First-principles data

| crystal | system | theory | remark | maximum zone-center phonon frequency (no LO-TO splitting) [cm^-1] |
|---|---|---|---|---|
| ZnTi2N MAX phase | +2% (0001) biaxial strain | r²SCAN | without LO-TO splitting | 582 |